{"formula": "monoclinic LiSi3As3", "sg": "C2/m", "case": "temperature: 300", "xc": "Boltzmann equation in r2SCAN+rVV10", "κ_l,avg (300 K, phonon BTE, r2SCAN) [W m⁻¹ K⁻¹]": 9.14, "minimum over directions of the lattice thermal conductivity (LTC) at 300 K using r²SCAN with a dispersion correction [W m⁻¹ K⁻¹]": 2.09, "ratio of the largest to the smallest principal lattice thermal conductivity at 300 K in r2SCAN with van der Waals interactions": 9.3, "mode-averaged phonon linewidth normalized by frequency at 300 K in r2SCAN with van der Waals corrections [%]": 1.6, "fractional contribution of intermode tunnelling to κ_ph at T = 300 K from the phonon Boltzmann equation in r2SCAN [%]": 1.16}
{"formula": "MoB4", "sg": "P63/mmc", "case": "(10-11) surface", "xc": "DFT-r2SCAN", "work function Φ [eV]": 5.08}
{"formula": "Sr2AlWO6", "sg": "Fm-3m", "xc": "DFT-r2SCAN", "maximum atomic magnetic moment μ_max [μB]": 0.45, "magnetisation μ_0M [T]": 0.10, "magnitude of the spin polarization at the Fermi level [%]": 100, "energy advantage of parallel spin alignment over the best alternative arrangement [meV per magnetic atom]": 30}
{"formula": "trigonal ordered Ge0.75Si0.25", "sg": "P3m1", "xc": "r2SCANh", "average volume per atom [Å³ per atom]": 21.9}
{"formula": "monoclinic In5Ta5O4(CN2)F20", "sg": "Cm", "xc": "DFT-HSE06", "total (electronic + ionic) dielectric constant": 26.8}
{"formula": "tetragonal Sr7Mn4O15", "sg": "I4/mmm", "xc": "r2SCAN+U", "bulk modulus B_0 [GPa]": 144}
{"formula": "orthorhombic Tl2MgTe2", "sg": "Ibam", "xc": "r2SCAN+rVV10", "average volume per atom [Å³ per atom]": 34.4}
{"formula": "hexagonal molybdenum ditelluride (MoTe2)", "sg": "P63/mmc", "case": "carriers: holes, per-atom: 0.1", "xc": "DFT-r2SCAN", "SC transition temperature (r2SCAN, hole-doped, 0.1 h⁺/atom) [K]": 11.2, "r2SCAN-based critical temperature for superconductivity in anisotropic theory under p-type doping of 0.1 holes per atom [K]": 12.6, "electron-phonon coupling strength calculated with r2SCAN at a hole concentration of 0.1 per atom": 1.57, "logarithmic average phonon frequency ω_log at 0.1 holes per atom in r2SCAN [meV]": 7.5, "experiment": "MoTe2 (Td, Pmn21): superconducting temperature 2.5 K (exfoliated bilayer)"}